CrCoPt2 (space group No. 123)
functional: r²SCAN
rms atomic displacement of chromium per Cartesian direction at 0 K: 0.040 Å
rms atomic displacement of cobalt per Cartesian direction at 0 K: 0.040 Å
rms atomic displacement of platinum per Cartesian direction at 0 K: 0.028 Å